First-principles data

Gd in place of Hf at the 180° domain wall on (100) in polar orthorhombic (Pca21) HfO2, with the tetragonal pattern kept and the polar layers in register, charge -1, defect at (0.5, 0, 0.5) of the non-polar parent's cell, one defect per 51 Å² of wall | r2SCAN+rVV10 | minimum bond length at Gd in the minimum-energy configuration at the domain wall 2.17 angstrom | AIM charge of Gd (Bader partitioning) at its optimal site at the domain wall 2.20 e | min. Gd bond length (preferred domain) 2.16 angstrom | Bader partial charge of the gadolinium atom in its preferred domain 2.20 e